{"formula": "bare (010) surface of NiSi (space group Pnma, b < a and b < c)", "case": "S atom (bonded to 2 H, and to 2 Ni of the surface) of intact adsorbed H2S, adsorbed at an areal density of 0.89/nm²", "xc": "RPBE ΔSCF on r²SCAN+rVV10 geometries", "remark": "its lab check passed, but had no case like this; the thin slab distorts; the surface is metastable, as it has a lower form; at best metastable, as a reacted form is lower; a bond of the surface opens", "core-level S 2p3/2 binding energy (from the Fermi level, calibrated to one measured line) [eV]": 164.31}
{"formula": "ZnInGaO4", "sg": "R3m", "case": "Pt on Ga's site", "xc": "r²SCAN with HSE06 band edges", "remark": "such peaks were too low in GaN", "emission peak if radiative (electron capture at charge +1) [eV]": 0.90}
{"formula": "corundum (aluminum oxide)", "case": "Ge substituting for Al, charge -2, spin 1/2, about C3 symmetry, nucleus: Ge with 3 O at 2.05 Å, part of the defect and with the most spin", "xc": "DD-PBE0 on HSE06 geometries", "remark": "this charge is never the stable one", "quadrupole coupling eQVzz/h of ⁷³Ge [MHz]": 159, "net spin on the atom (in its Voronoi cell) [electrons]": 0.558}
{"formula": "AlF/Ru(0001)", "case": "supercell area of 1.02 nm²", "xc": "optB88-vdW//rev-vdW-DF2", "remark": "not checked against measurements", "mean adsorption energy per adsorbate (negative if bound) (1.0 per nm²) [eV]": -2.84, "mean adsorption energy per adsorbate (negative if bound) (7.9 per nm²) [eV]": -3.22, "mean adsorption energy per adsorbate (negative if bound) (11.8 per nm²) [eV]": -3.13, "mean adsorption energy per adsorbate (negative if bound) (13.8 per nm²) [eV]": -2.93, "mean adsorption energy per adsorbate (negative if bound) (14.7 per nm²) [eV]": -2.83, "mean adsorption energy per adsorbate (negative if bound) (15.7 per nm²) [eV]": -2.74}
{"formula": "one hafnium atom on an unsupported 1H-WS2 monolayer with two neighbouring sulfur vacancies on the upper side", "xc": "HSE06+rVV10 on r²SCAN+rVV10 geometries", "remark": "the same calculation in r2SCAN+rVV10 missed its lab check", "binding energy (at its deepest site, against the free atom, positive if bound) [eV]": 6.73, "energy relative to the free atom (at the transition state for passing through) [eV]": -2.04, "energy relative to an adatom on the pristine sheet (at its deepest site) [eV]": -4.74, "energy relative to an adatom on the pristine sheet (at the transition state for passing through) [eV]": -0.05}
{"formula": "a-HfO2 slab with 6.7 surface OH per nm²", "case": "HfI4 adsorbed on a full inhibitor layer of acetylacetone (enol) (bound by Hacac + OH* → C5H7O2* + H2O; 3.3 per nm²), less one molecule per cell,, surface cell area 1.19 nm²", "xc": "optB88-vdW//r²SCAN+rVV10", "remark": "not checked against measurements; includes a rearrangement of the surface; one patch of a glass that a learned potential made", "molecular adsorption energy (negative if bound) [eV]": -1.31}
{"formula": "4H-silicon carbide", "case": "B interstitial, 4H polytype, charge +2, spin 1/2, about C3v symmetry, nucleus: C with 4 Si at 1.87 to 1.90 Å, 4.49 Å from the atom with the most spin, mean of 3 alike", "xc": "PBEsol on HSE06 geometries", "isotropic ¹³C hyperfine coupling a [MHz]": 11.3, "axial ¹³C hyperfine coupling b (A∥ = a + 2b) [MHz]": 1.10, "net spin on the atom (in its Voronoi cell) [electrons]": 0.012}
{"formula": "bare (101) surface of anatase TiO2", "case": "ordered monolayer of the phosphonic acid C11H25O4P (R-PO(OH)2 → RPO3H* + H*, R = 11-hydroxyundecyl, H* on a surface anion), 5.17 molecules/nm², 2 per cell", "xc": "r²SCAN+rVV10 on rev-vdW-DF2 geometries", "remark": "not checked against measurements; protons moved, so the layer isn't quite the equation's product", "reaction energy per molecule (from the uncoated surface and the gas, negative if favourable) [eV]": -3.08}
{"formula": "gas-phase abstraction Ru(PhEt)(chd) + OH → Ru(cyclo[C(CH2CH2)CHCHCHCHCH])(chd) + H2O", "case": "PhEt: ethylbenzene, chd: 1,3-cyclohexadiene", "xc": "PBE0-D3(BJ)//ωB97X-D3(BJ)", "remark": "the same calculation in ωB97M-V missed its lab check on transition metals' reaction enthalpies", "reaction enthalpy at 298 K [kJ/mol]": -69.9}
{"formula": "gaseous Rh(acac)(CO)", "case": "acac: acetylacetonate", "xc": "r²SCAN-D4//ωB97X-D3(BJ)", "energy of the triplet relative to the singlet [kJ/mol]": 41.9}
{"formula": "Si(100)-(2×1), with one H on each dimer atom", "case": "surface Si atom (bonded to H and 2 Si, and to N of the adsorbate; 0.1 Å above the adsorbate-free surface's top heavy atom) beside reacted Sn(NMe2)4 (split into C6H18N3Sn (on Si) and C2H6N (on Si)), coverage 0.85 per nm²", "xc": "r²SCAN ΔSCF on r²SCAN+rVV10 geometries", "remark": "its lab check passed, but had no case like this; other products may be lower", "core-level Si 2p3/2 binding energy (from the vacuum level of the adsorbate-free surface, calibrated to one measured line) [eV]": 104.45, "core-level Si 2p3/2 binding-energy shift (relative to the substrate's own line) [eV]": 0.60, "initial-state part of the Si 2p3/2 shift (relative to the substrate's own line) [eV]": 0.09, "final-state (screening) part of the Si 2p3/2 shift (relative to the substrate's own line) [eV]": 0.51}
{"formula": "exit-channel complex of the protolysis MoF6(g) + N2H4(g) → Mo(NH2NH)F5(g) + HF(g)", "case": "spin singlet", "xc": "ωB97X-D3(BJ)", "entropy at 298 K and 1 bar relative to the separated reactants [J/(mol K)]": -138.5, "total Hirshfeld charge on the first reactant's atoms [e]": -0.36}